crystal & symmetry & theory & plasma frequency [eV] & root-mean-square Fermi velocity [×10⁵ m/s] & ρ$_0$ × λ [×10⁻¹⁶ Ω m²] & ħω_p,min [eV] & highest plasma frequency ω$_p$ in any direction [eV] & resistivity–mean free path product along the best axis [×10⁻¹⁶ Ω m²] \\
\hline
orthorhombic CaNiSn$_4$ & No. 63 & DFT (r2SCAN) & 4.59 & 6.79 & 17.0 & 2.69 & 5.59 & 11.5 \\
Zr2Zn15Al2 & R-3m & DFT (r2SCAN) & 3.91 & 6.08 & 20.5 & 3.78 & 4.17 & 17.4 \\
tetragonal MgPd$_4$Sn$_3$ & No. 139 & DFT (r2SCAN) & 6.10 & 8.89 & 12.2 & 5.26 & 6.48 & 10.9 \\
trigonal BiGaAsO$_6$ & No. 163 & DFT (r2SCAN) & 2.71 & 3.78 & 26.8 & 2.45 & 3.18 & 20.6 \\
tetragonal MgHf$_2$MnIr$_2$Al$_2$ & No. 115 & DFT (r2SCAN) & 1.18 & 2.19 & 84.8 & 0.90 & 1.30 & 73.0 \\
monoclinic Zr$_2$Cr$_4$Ge$_3$C$_3$ & No. 15 & DFT (r2SCAN) & 2.15 & 2.19 & 25.2 & 1.69 & 2.43 & 20.9 \\
orthorhombic Nb$_2$NiB$_2$ & No. 65 & DFT (r2SCAN) & 3.36 & 3.22 & 16.3 & 3.15 & 3.51 & 16.1 \\
HfZrN2 & R-3m & DFT (r2SCAN) & 7.79 & 9.38 & 7.95 & 7.07 & 8.13 & 7.49 \\
YAu2Sb & R3m & DFT (r2SCAN) & 2.41 & 5.18 & 49.0 & 2.06 & 2.98 & 40.1 \\
stage-1 RbC$_8$ & - & DFT (r2SCAN) & 3.98 & 6.39 & 22.1 & 1.06 & 4.83 & 15.4 \\
tetragonal Mg$_3$HfPt$_{12}$ & No. 123 & DFT (r2SCAN) & 4.65 & 4.09 & 10.3 & 3.83 & 5.01 & 8.78 \\
orthorhombic Ta$_6$RhIr$_5$ & No. 71 & DFT (r2SCAN) & 6.55 & 6.19 & 7.64 & 5.78 & 7.04 & 6.62 \\